Simulation summary

According to transition-state theory on rev-vdW-DF2//r2SCAN+rVV10, tetrakis(dimethylamido)molybdenum adsorbed on a full inhibitor layer of acetic acid (bound by AcOH + OH* → C2H3O2* + H2O; 3.4 per nm²), less one molecule per cell, on amorphous SiO2 film surface with an areal OH density of 4.1/nm² (in-plane cell area 1.45 nm², pressure of the gas 10 Pa) (remark: not checked against measurements; one patch of a glass that a learned potential made; the slab has a lower form; with estimated vibrations) has a log10 of the fractional coverage of physisorbed or chemisorbed intact molecules in equilibrium with the gas at 250 °C, not counting reactions of -13.0. At the transition-state theory on r2SCAN+rVV10 level, tetrakis(dimethylamido)hafnium adsorbed on a full inhibitor layer of 1,2,4-triazole (bound by triazole → C2H3N3*; 3.8 per nm²), less one molecule per cell, on bare Ru(0001) (1.57 nm² cell, gas at 10 Pa) (remark: not checked against measurements; it binds more strongly between the inhibitors; with estimated vibrations) shows a log10 of the fractional coverage of physisorbed or chemisorbed intact molecules in equilibrium with the gas at 250 °C, not counting reactions of -5.9. According to transition-state theory on r2SCAN+rVV10, ZrCl4 adsorbed on a full inhibitor layer of aniline (bound by aniline → C6H6N* + ½ H2; 2.0 per nm²) on clean W(110) (in-plane cell area 1.48 nm², pressure of the gas 10 Pa) (remark: not checked against measurements; the reference layer relaxed to a lower form; with estimated vibrations) has a log10 of the fractional coverage of physisorbed or chemisorbed intact molecules in equilibrium with the gas at 250 °C, not counting reactions of 0.0. According to transition-state theory on optB88-vdW//r2SCAN+rVV10, butylamine adsorbed on amorphous Si3N4 surface with 4.3 NH2 nm⁻² and 4.3 NH nm⁻² (in-plane cell area 1.16 nm², pressure of the gas 10 Pa) (remark: not checked against measurements; one patch of a glass that a learned potential made; the slab has a lower form) has a log10 of the fractional coverage of physisorbed or chemisorbed intact molecules in equilibrium with the gas at 250 °C, not counting reactions of -6.2.